Calculated properties

With PBE0-D3(BJ), we obtain for the gas-phase reaction SiI(CH3)3 → C2H6 + SiICH3 (remark: not checked against measurements) a reaction enthalpy at 298 K of 246.8 kJ/mol and a reaction entropy at 298 K and 1 bar of 162 J/(mol K).

With r²SCAN+rVV10, we obtain for the reaction O-H* + Hf(NEtMe)4 → O-Hf(NEtMe)3* + HNEtMe (first ligand exchange) on Si(100)-(2×1):OH,H with one OH and one H per dimer and the OH groups aligned along one side of the row (1.18 nm² slab cell) (remark: not checked against measurements; crowded by its periodic images) an adsorption energy before reaction (negative if bound) of -1.32 eV.

Calculations on a Zn atom (neighbours O at 1.89, 1.99 and 2.00 Å; H at 1.63 Å; nearest metal Zn at 2.77 Å; 1.63 Å from the defect) at interstitial H (charge -1; as H on metal; nearest metals Zn at 1.6 Å, Zn at 1.7 Å, Zn at 2.5 Å, Zn at 2.9 Å and Zn at 3.1 Å) in low-density amorphous InGaZnO4 (5.53 g/cm³) with DFT (r2SCAN) (remark: such values missed their lab check; a learned potential made the glass; usually not the lowest form at this charge; includes a lasting rearrangement of the glass) yield a quadrupole coupling C_Q of ⁶⁷Zn of -14.5 MHz and a field-gradient asymmetry η of 0.60.

Calculations on HI on α-cristobalite SiO2(101) with 4.9 single silanols per nm² (0.61 intact molecules per nm²) with RPBE-D3//r²SCAN+rVV10 (remark: the same calculation in r2SCAN+rVV10 missed its lab check) yield an adsorption energy (negative if bound) of -0.29 eV.

With PBE0-D3(BJ), we obtain for the gas-phase reaction InMe2(OiPr) → InMe2(OH) + propene (remark: not checked against measurements) a reaction enthalpy at 298 K of 66.9 kJ/mol and a reaction entropy at 298 K and 1 bar of 174 J/(mol K).

With LAK on r²SCAN geometries, we obtain for an O atom (bonded to 3 Ga at 1.84 to 1.90 Å) (the higher in coupling of 2 such) in amorphous Ga2O3 (defect-free, quenched sample 1) (remark: such values missed their lab check; a learned potential made the glass) a quadrupole coupling C_Q of ¹⁷O of 5.07 MHz.

With PBE0-D3(BJ)//ωB97X-D3(BJ), we obtain for the gas-phase dissociative ionization e⁻ + tmeda → CH2NMe2⁺ + CH2NMe2 + 2 e⁻ (parent molecule: tetramethylethylenediamine) a thermochemical threshold energy at 0 K of 8.45 eV.

With transition-state theory on rev-vdW-DF2//r²SCAN+rVV10, we obtain for the reaction HfCp(NMe2)3 → Hf(C5H5)(NMe2)2* + NMe2* (HfCp(NMe2)3 = (cyclopentadienyl)tris(dimethylamido)hafnium) at a full inhibitor layer of pyrrole (bound by pyrrole → C4H4N* + ½ H2; 4.0 per nm²) on bare Cu(111) (1.48 nm² cell, gas at 10 Pa) (remark: not checked against measurements; a product has no bond to the surface, and might desorb; an unconfirmed saddle; the inhibitors move aside, over an unknown barrier; the product can fall back, so it assumes a further step that takes 1 s; with estimated vibrations) a log10 of the net rate per site in s⁻¹, ignoring competing reactions (150 °C) of -14.3, a log10 of the net rate per site in s⁻¹, ignoring competing reactions (250 °C) of -12.7 and a log10 of the net rate per site in s⁻¹, ignoring competing reactions (350 °C) of -12.9.

With PBEsol ΔSCF on r²SCAN geometries, we obtain for a Hf atom (bonded to 5 O at 2.03 to 2.35 Å and 1 Al at 3.03 Å; bonded to the added O; 2.6 Å into the monoclinic HfO2(001) from the electrode's outer plane) at interstitial O (2.1 Å into the monoclinic HfO2(001) from the electrode's outer plane) in a stack of monoclinic HfO2(001) between Ti3AlC(001) electrodes (remark: atoms' shifts narrowly missed their lab check; one small model of the interface; includes a wider rearrangement of the stack; the stack's own moments are left out; a final state screened by an electron from the metal, up to 1 eV under the poorly screened one; the oxide's binding energies are probably too high) a difference of the Hf 4f binding energy from that of gaseous HfF4 (the solid's counted from the Fermi level, and the gas's from the vacuum level) of -8.78 eV.

Calculations on the CH2C(CH)CH2/Mo(111) adsorption system with rev-vdW-DF2 (remark: this method missed its lab check) yield a formation energy (against CH4(g) and H2(g)) of 2.80 eV.

With optB88-vdW//rev-vdW-DF2, we obtain for the reaction Ru(C6H6)* + O* → Ru* + cyclo[CH(O)CHCHCHCHCH]* on Ru(10-11) (remark: the same calculation in rev-vdW-DF2 missed its lab check; the saddle is only one stage's, and another may be higher; DFT didn't follow the whole path) an activation barrier from the separately adsorbed reactants of 2.14 eV.

Calculations on Mg (Im-3m, cubic) with r²SCAN + Boltzmann transport (remark: the phonons aren't converged; the lattice has imaginary phonons at 295 K in one or more functionals) yield a phonon-limited resistivity at 295 K of 6.09 μΩ cm, a phonon-limited resistivity at 373 K of 7.77 μΩ cm and a phonon-limited resistivity at 673 K of 14.1 μΩ cm.

Calculations on the recoil ejection of Cl from the surface of Ge(100)-(2×1) with Cl-saturated dimers (1 Cl on each dimer Ge) (Cl recoil perpendicular to and away from the surface, outermost site, 1 Cl–Ge surface bond, cell area 1.28 nm², 0 K) with DFT (r2SCAN) yield a length of its Cl-Ge bond to the surface (before the kick) of 2.16 Å and a Bader charge of the kicked Cl (before the kick) of -0.49 e.

Calculations on gaseous MoH(CO)3 (name: tricarbonylhydridomolybdenum) with ωB97M-V//ωB97X-D3(BJ) yield a Mo 4d share of the orbital emptied by vertical ionization of 46 %, a C 2p share of the orbital emptied by vertical ionization of 16 %, a H 1s share of the orbital emptied by vertical ionization of 16 %, a O 2p share of the orbital emptied by vertical ionization of 14 % and a root-mean-square radius of the orbital emptied by vertical ionization of 1.9 Å.

With CCSD(T)//PBE0-D3(BJ), we obtain for the gas-phase reaction [BCl2(NMe2)]2 → 2 BCl2(NMe2) (remark: not checked against measurements) a dissociation enthalpy at 298 K of 73.0 kJ/mol.

Calculations on the Σ13 (510)[001] symmetric tilt grain boundary in C11b WSi2 with RPBE (remark: not checked against measurements) yield a grain boundary energy of 1.566 J/m².

Calculations on SiCl2CH2CHCH2* dissociation to SiClCH2CHCH2* + Cl* on Si-terminated PtSi(011) (cell axes ordered b < a < c) with optB88-vdW//rev-vdW-DF2 (remark: the same calculation in rev-vdW-DF2 missed its lab check) yield an activation barrier from the adsorbed reactant of 0.11 eV.

With ωB97M-V/SMD//B3LYP-D4, we obtain for the third intermediate in the aqueous cleavage of the Si-N bond of SiF3-NHSiH3 (a cluster model of silicon nitride) by F⁻ (3 further explicit waters, etchant at 1 mol/L, associative path; at this point: adduct) a Si-N Wiberg bond order (bond to the leaving group) of 0.40, an intrinsic atomic orbital charge on the central Si of 1.96 e, an intrinsic atomic orbital charge on the leaving N of -0.94 e and a Si-O Wiberg bond order (new bond) of 0.55.

Calculations on a polar o-phase (Pca21) ZrO2 (001) film with 6 layers of metal ions and vacuum on both sides (polar axis: c, cell: 1x2 (53 Å²), adsorbates: OH⁻ (positive face) and H⁺ (negative face), pairs per cell: 1) with r²SCAN+rVV10 (remark: not checked against measurements) yield an effective coordination number in cation layer 1 (counted from the polarization's positive face) of 5.2, an effective coordination number in cation layer 2 (counted from the polarization's positive face) of 6.8, an effective coordination number in cation layer 3 (counted from the polarization's positive face) of 6.4, an effective coordination number in cation layer 4 (counted from the polarization's positive face) of 6.7, an effective coordination number in cation layer 5 (counted from the polarization's positive face) of 6.6 and an effective coordination number in cation layer 6 (counted from the polarization's positive face) of 5.3.

With rev-vdW-DF2, we obtain for B substituting for one Pt atom at a depth of 4.6 Å in Pt(111) (optimized geometry has B off its nominal site) a height of B above the clean surface's top atoms of -3.54 Å, a displacement of B from the lattice site of 1.76 Å, a distance from B to the nearest Pt of 2.04 Å, a Bader charge of B of 0.71 e and a largest displacement of a host atom of 0.18 Å.

Calculations on an isolated Ir atom on suspended defect-free single-layer 2H-WSe2, strained 2% biaxially in tension with RPBE on r²SCAN+rVV10 geometries (remark: the same calculation in r2SCAN+rVV10 missed its lab check; may not be converged) yield an energy relative to the free atom (at the transition state for passing through) of -1.11 eV.

Calculations on Ti-O bond breaking by aqueous H2O2 in the Ti(OH)3-OSi(OH)3 cluster model of Ti silicate without splitting the etchant's O-O bond (3 addl. explicit H2O, 1 M etchant, alt. path (not lowest found), ligand association at the metal first) with r²SCAN-D4/SMD//B3LYP-D4 (remark: this method missed its lab check; the metal has fewer neighbors than in many solids, so may react far more easily than its film; the metal may hold too few waters; ωB97M-V's barriers on metals are below measured ones; forms with a further bridge, which can be much lower, were left out) yield a Gibbs energy barrier at 25 °C (largest rise from the reactants or any minimum reached first) of 43.5 kJ/mol.

With r²SCAN+rVV10//rev-vdW-DF2, we obtain for the reaction C2H5* → C2H4* + H* on Si-terminated NbSi2(10-12) (remark: not checked against measurements) a reaction energy (each species adsorbed separately) of 0.18 eV.

With r²SCAN+rVV10, we obtain for single Y atom on freestanding pristine monolayer 1T-TiS2 (remark: this method missed its lab check) a binding energy (at its deepest site, against the free atom, positive if bound) of 6.55 eV, an energy relative to the free atom (at the transition state for passing through) of -3.17 eV, an energy relative to bulk Y (at its deepest site) of -2.22 eV and an energy relative to bulk Y (at the transition state for passing through) of 1.17 eV.

With rev-vdW-DF2, we obtain for breakdown of CH2NH2 already adsorbed on N/Ti-terminated TiN(100) into CH2* and NH2* a C-N distance in the transition state (breaking bond) of 2.58 Å, a magnitude of the transition state's imaginary frequency (rigid slab) of 242 cm-1, a net Bader charge on the adsorbate in the transition state of -0.91 e and a zero-point correction to the forward barrier of -0.20 eV.

Calculations on a pair of neutral Al and Cs atoms in vacuum (lowest-energy state found, with respect to the isolated atoms) with scalar-relativistic r²SCAN (remark: not checked against measurements) yield an interaction energy (2 Å apart) of 4.433 eV, an interaction energy (2.2 Å apart) of 1.974 eV, an interaction energy (2.4 Å apart) of 0.648 eV, an interaction energy (2.6 Å apart) of -0.074 eV and an interaction energy (2.8 Å apart) of -0.457 eV.

With optB88-vdW//rev-vdW-DF2, we obtain for the reaction 7/3 AlH3(N(CH3)3)(g) + 1/3 [CuI]3(g) → CuAl2(s) + 1/3 AlI3(g) + 7/3 N(CH3)3(g) + 7/2 H2(g) (remark: this method missed its lab check, putting depositions too far uphill) an electronic reaction energy of -0.80 eV, a reaction free energy with each gas at 1 bar (200 °C) of -2.86 eV, a reaction free energy with each gas at 1 bar (300 °C) of -3.26 eV and a reaction free energy with each gas at 1 bar (400 °C) of -3.66 eV.

With hybrid DFT (HSE06), we obtain for a Ce-on-In substitution in bixbyite In2O3 (Ia-3, cubic) (substitutional on Wyckoff letter d (multiplicity 24), surrounded by 6 oxygen atoms averaging 2.19 Å away) a distance from the Ce atom to its nearest neighbour, O (charge +1) of 2.17 Å and a displacement of the Ce atom from the lattice site (charge +1) of 0.03 Å.

With transition-state theory on r²SCAN+rVV10, we obtain for the reaction O-H* + Hf(MeCp)2Me2 → O-Hf(MeCp)Me2* + MeCpH (Hf(MeCp)2Me2 = dimethylbis(methylcyclopentadienyl)hafnium) on β-Si3N4(0001) with 6.0 OH and 6.0 NH per nm² (1.50 nm² cell, gas at 10 Pa) (remark: this method missed its lab check on sticking probabilities; a lower path may exist; the slab has a lower form; with estimated vibrations) a log10 of the prefactor of the reaction from the adsorbed state in s⁻¹ (250 °C) of 12.4 and a log10 of the rate constant of the reaction from the adsorbed state in s⁻¹ (250 °C) of -3.9.

With PBEsol on rescaled r²SCAN geometries, we obtain for a free-standing 0.65 nm thick (11-20) film of MoP (P-6m2, hexagonal) (number of atomic layers N = 4) a density of states at the Fermi level of 0.712 states/(eV atom).

Calculations on bond cleavage in gaseous SiHCl3⁻ yielding SiHCl2⁻ and a neutral Cl atom with ωB97M-V//ωB97X-D3(BJ) (remark: not checked against measurements) yield a dissociation energy at 0 K of 2.78 eV.

With r²SCAN + T-matrix and Boltzmann transport, we obtain for Ga on Al's site in α-Al2O3 (R-3c) (neutral, 1e20 defects/cm³, averaged over directions) (remark: this method missed its lab check) a lattice thermal conductivity at 300 K (with only the defect's mass change) of 34.4 W/(m K) and a lattice thermal conductivity at 300 K (with only the defect's force-constant change) of 39.0 W/(m K).